{"compound": "AgCo7", "space_group": "No. 123", "method": "PBEsol", "shear modulus (Hill average) [GPa]": 88.16, "Young's modulus (Hill average) [GPa]": 231.9, "elastic constant C11 [GPa]": 362.4, "elastic constant C12 [GPa]": 92.70, "elastic constant C13 [GPa]": 179.2, "elastic constant C33 [GPa]": 259.3}
{"compound": "InAl3P3Sb", "space_group": "No. 38", "method": "PBEsol", "shear modulus (Hill average) [GPa]": 34.07, "Young's modulus (Hill average) [GPa]": 87.81, "Poisson's ratio (Hill average)": 0.289, "Vickers hardness (empirical estimate) [GPa]": 5.145, "longitudinal speed of sound in a polycrystal [km/s]": 5.628, "transverse speed of sound in a polycrystal [km/s]": 3.068}
{"compound": "WNi2", "space_group": "No. 191", "method": "PET-OMAD-S (machine-learned potential)", "shear modulus (Hill average) [GPa]": 92.15, "Young's modulus (Hill average) [GPa]": 247.5, "elastic constant C11 [GPa]": 424.4, "elastic constant C12 [GPa]": 235.1, "elastic constant C13 [GPa]": 117.9, "elastic constant C33 [GPa]": 575.8}
{"compound": "MnCo2In", "space_group": "No. 225", "method": "PET-OMat-S (machine-learned potential)", "shear modulus (Hill average) [GPa]": 61.29, "Young's modulus (Hill average) [GPa]": 160.8, "elastic constant C11 [GPa]": 186.6, "elastic constant C12 [GPa]": 119.9, "elastic constant C44 [GPa]": 92.12, "Poisson's ratio (Hill average)": 0.311}
{"compound": "Ti3Mo2Co", "space_group": "No. 123", "method": "PET-OMat-S (machine-learned potential)", "shear modulus (Hill average) [GPa]": 31.21, "Young's modulus (Hill average) [GPa]": 88.14, "elastic constant C11 [GPa]": 221.7, "elastic constant C12 [GPa]": 153.7, "elastic constant C13 [GPa]": 128.4, "elastic constant C33 [GPa]": 239.9}
{"compound": "YIrAl", "space_group": "No. 189", "method": "PET-OMAD-S (machine-learned potential)", "shear modulus (Hill average) [GPa]": 33.45, "Young's modulus (Hill average) [GPa]": 91.99, "elastic constant C11 [GPa]": 156.5, "elastic constant C12 [GPa]": 92.50, "elastic constant C13 [GPa]": 115.0, "elastic constant C33 [GPa]": 151.3}
{"compound": "SrCa2NSb", "space_group": "No. 123", "method": "PET-OMAD-S+D3(BJ) (machine-learned potential)", "shear modulus (Hill average) [GPa]": 53.18, "Young's modulus (Hill average) [GPa]": 123.7, "elastic constant C11 [GPa]": 136.9, "elastic constant C12 [GPa]": 31.73, "elastic constant C13 [GPa]": 19.84, "elastic constant C33 [GPa]": 135.3}
{"compound": "Si3GeSn2", "space_group": "No. 119", "method": "PBEsol", "shear modulus (Hill average) [GPa]": 42.55, "Young's modulus (Hill average) [GPa]": 105.3, "elastic constant C11 [GPa]": 129.1, "elastic constant C12 [GPa]": 23.70, "elastic constant C13 [GPa]": 46.40}
{"compound": "Rb2TaNbO6", "space_group": "No. 44", "method": "PBEsol", "shear modulus (Hill average) [GPa]": 56.77, "Young's modulus (Hill average) [GPa]": 147.8, "Poisson's ratio (Hill average)": 0.302, "longitudinal speed of sound in a polycrystal [km/s]": 5.432, "transverse speed of sound in a polycrystal [km/s]": 2.895}
{"compound": "La4S4TeSe", "space_group": "No. 12", "method": "PBEsol", "shear modulus (Hill average) [GPa]": 14.02, "Young's modulus (Hill average) [GPa]": 38.38, "highest zone-centre vibration of the computed cell [cm⁻¹]": 288.8, "Poisson's ratio (Hill average)": 0.369, "longitudinal speed of sound in a polycrystal [km/s]": 3.909, "transverse speed of sound in a polycrystal [km/s]": 1.782}
{"compound": "Rb4AlGa3Si2Ge2", "space_group": "Imm2", "method": "PET-MAD-S 1.6 (machine-learned potential)", "shear modulus (Hill average) [GPa]": 24.19, "Young's modulus (Hill average) [GPa]": 58.25, "highest zone-centre vibration of the computed cell [cm⁻¹]": 434.0, "energy of mixing from Rb2Ga2SiGe and Rb2Al2SiGe in the P-6m2 structure [meV/atom]": 2.728, "Poisson's ratio (Hill average)": 0.204, "longitudinal speed of sound in a polycrystal [km/s]": 4.231}
{"compound": "CoNiGe2Si2", "space_group": "No. 166", "method": "PET-OMat-S (machine-learned potential)", "shear modulus (Hill average) [GPa]": 39.92, "Young's modulus (Hill average) [GPa]": 109.4, "elastic constant C11 [GPa]": 194.7, "elastic constant C12 [GPa]": 109.8, "elastic constant C13 [GPa]": 116.1, "elastic constant C33 [GPa]": 187.0}
{"compound": "CsAlSi", "space_group": "No. 187", "method": "WC", "shear modulus (Hill average) [GPa]": 21.22, "Young's modulus (Hill average) [GPa]": 52.24, "elastic constant C11 [GPa]": 91.82, "elastic constant C12 [GPa]": 31.09, "elastic constant C13 [GPa]": 4.64, "elastic constant C33 [GPa]": 49.90}
{"compound": "Cs2RbRhF6", "space_group": "No. 148", "method": "PBEsol", "shear modulus (Hill average) [GPa]": 8.21, "Young's modulus (Hill average) [GPa]": 22.93, "elastic constant C11 [GPa]": 45.07, "elastic constant C12 [GPa]": 31.68, "elastic constant C13 [GPa]": 33.41, "elastic constant C33 [GPa]": 44.83}
{"compound": "chalcopyrite CuAlSe2", "space_group": "No. 122", "method": "r2SCAN", "shear modulus (Hill average) [GPa]": 31.48, "Young's modulus (Hill average) [GPa]": 82.39, "elastic constant C11 [GPa]": 97.24, "elastic constant C12 [GPa]": 56.82, "elastic constant C13 [GPa]": 59.50, "elastic constant C33 [GPa]": 100.3}
{"compound": "CsCaLaI6", "space_group": "P312", "method": "PBEsol", "shear modulus (Hill average) [GPa]": 2.42, "Young's modulus (Hill average) [GPa]": 6.46, "elastic constant C11 [GPa]": 16.36, "elastic constant C12 [GPa]": 9.74, "elastic constant C13 [GPa]": 6.07}
{"compound": "MoNi3Zn2", "space_group": "P4/mmm", "method": "PET-OMat-S (machine-learned potential)", "shear modulus (Hill average) [GPa]": 73.98, "Young's modulus (Hill average) [GPa]": 193.9, "elastic constant C11 [GPa]": 287.1, "elastic constant C12 [GPa]": 93.17, "elastic constant C13 [GPa]": 144.2, "elastic constant C33 [GPa]": 202.8}
{"compound": "SrAg2GeS3Se", "space_group": "No. 1", "method": "PET-OMat-S+D3(BJ) (machine-learned potential)", "shear modulus (Hill average) [GPa]": 18.35, "Young's modulus (Hill average) [GPa]": 48.81, "Poisson's ratio (Hill average)": 0.330, "longitudinal speed of sound in a polycrystal [km/s]": 3.779, "transverse speed of sound in a polycrystal [km/s]": 1.904, "elastic Debye temperature [K]": 224.8}
{"compound": "TiTa2W3", "space_group": "No. 38", "method": "EAM (force field)", "shear modulus (Hill average) [GPa]": 95.93, "Young's modulus (Hill average) [GPa]": 250.5, "Poisson's ratio (Hill average)": 0.306, "longitudinal speed of sound in a polycrystal [km/s]": 4.649, "transverse speed of sound in a polycrystal [km/s]": 2.459, "elastic Debye temperature [K]": 319.7}
{"compound": "ScTi7", "space_group": "No. 187", "method": "PET-OMAD-S (machine-learned potential)", "shear modulus (Hill average) [GPa]": 38.35, "Young's modulus (Hill average) [GPa]": 101.8, "highest zone-centre vibration of the computed cell [cm⁻¹]": 252.6, "energy of mixing from Ti and Sc in the P63/mmc structure [meV/atom]": 40.01, "Poisson's ratio (Hill average)": 0.327, "longitudinal speed of sound in a polycrystal [km/s]": 5.731}
{"compound": "MgPd5As", "space_group": "No. 123", "method": "MACE-MPA-0 (machine-learned potential)", "shear modulus (Hill average) [GPa]": 51.62, "Young's modulus (Hill average) [GPa]": 136.0, "elastic constant C11 [GPa]": 173.3, "elastic constant C12 [GPa]": 100.8, "elastic constant C13 [GPa]": 96.94, "elastic constant C33 [GPa]": 181.3}
{"compound": "SrZrF6", "space_group": "Fm-3m", "method": "PBEsol", "shear modulus (Hill average) [GPa]": 18.95, "Young's modulus (Hill average) [GPa]": 50.56, "Poisson's ratio (Hill average)": 0.334}
{"compound": "Bi2ScAlO6", "space_group": "No. 146", "method": "PBEsol", "shear modulus (Hill average) [GPa]": 62.64, "Young's modulus (Hill average) [GPa]": 160.9, "highest zone-centre vibration of the computed cell [cm⁻¹]": 692.8, "energy of mixing from BiAlO3 and BiScO3 in the R3c structure [meV/atom]": 7.948, "Poisson's ratio (Hill average)": 0.284, "longitudinal speed of sound in a polycrystal [km/s]": 5.114}
{"compound": "Sc2Se2Te", "space_group": "No. 71", "method": "MACE-MPA-0+D3(BJ) (machine-learned potential)", "shear modulus (Hill average) [GPa]": 33.22, "Young's modulus (Hill average) [GPa]": 78.32, "Poisson's ratio (Hill average)": 0.179, "longitudinal speed of sound in a polycrystal [km/s]": 4.161, "transverse speed of sound in a polycrystal [km/s]": 2.602, "elastic Debye temperature [K]": 290.2}